HoScOs in P-62m / r2SCAN / shear modulus 39 GPa / E 106 GPa
Sc11Mg9Rh4 in Cmmm / r2SCAN / shear modulus 30 GPa / E 78 GPa
wolframite-type InNbO4 / r2SCAN+rVV10 / shear modulus 69 GPa / E 184 GPa
NbMo5 in Cmmm / r2SCAN+rVV10 / shear modulus 117 GPa / E 306 GPa
Ge2Te3 in C2/m / r2SCAN+rVV10 / shear modulus 6 GPa / E 15 GPa
Zn2Sn2Sb3As in C2 / r2SCAN+rVV10 / shear modulus 29 GPa / E 73 GPa
BaSr5O6 in C2/m / r2SCAN / shear modulus 54 GPa / E 135 GPa
ScMg2Zn in I4/mmm / r2SCAN / shear modulus 37 GPa / E 90 GPa
V8O in P42/mnm / r2SCAN+rVV10 / shear modulus 73 GPa / E 196 GPa
Li3VCl6 in C2 / r2SCAN / shear modulus 13 GPa / E 31 GPa
HfTi4Bi4 in I4/m / PBEsol / shear modulus 29 GPa / E 77 GPa
YGaN2 in Pna21 / r2SCAN / shear modulus 46 GPa / E 126 GPa